Computed values

monoclinic InSbSe (Cm, #8) by r²SCAN+D3(BJ) -> mean electron effective mass 0.26 electron masses
FeNi4Al (C2/m), (100) surface, 7.6 Å film by DFT (PBEsol) -> mean distance to the nearest neighbour 2.414 Å, distance between the film's outermost nuclei 6.181 Å, shortest distance between two atoms 2.383 Å